Computed values

the (11-20) MoAlN2 surface (space group P3m1) (slab thickness = 4.5 Å) was studied in HSE06 (remark: doubtful: it includes the strain energy of another functional's geometry), where its surface energy equals 1.27 J/m2.
Within r2SCAN, the (001) surface of MgRhIn2 (space group Cmcm) (8.4 Å film) is found to have a surface energy of 1.01 J/m2.